tetragonal Cu2MgSiS4 (I-42m)
functional: DFT-r2SCAN
total magnetic moment per atom: 0.00 μB/atom

trigonal LiMnVF6 (P321)
functional: r²SCAN+U
highest longitudinal piezoelectric charge constant: 0.409 pC/N
highest longitudinal piezoelectric stress constant: 0.00 C m⁻²
maximum e31,f: 0.25 C m⁻²
hydrostatic piezoelectric strain constant: 0.0 pC/N
maximum shear piezoelectric coefficient: 5.0 pC/N

triclinic MgV2(AsO4)2F2 (P1)
functional: r²SCAN+U
r2SCAN+U BTE phonon MFP at 50% thermal conductivity accumulation at 300 K: 5.4 nm
four-phonon contribution to the total scattering rate of heat-carrying phonons at 300 K (BTE, r2SCAN+U): 24.4 %

tetragonal NiTaO4 (I41md), gap: own, wavelength: 193, period: 100, width: 30, height: 150
functional: Meep, on r²SCAN
WGP extinction ratio at 193 nm: 15.6 dB
TM transmittance of the wire-grid polarizer at 193 nm: 26 %